Simulation summary

At the DFT (LDA) level, CaZn3SeTe3 (space group #160) (+1.6% biaxial strain in (0001), no Poisson relaxation) shows a strain energy of 5.001 meV per atom and a mean in-plane stress σ_∥ (positive = tensile) of 1.674 GPa. At the DFT (r2SCAN) level, Cs2TlCl3 (space group #71) shows a lowest optical-branch frequency at the BZ center (negative for an imaginary mode) of -48.08 cm-1.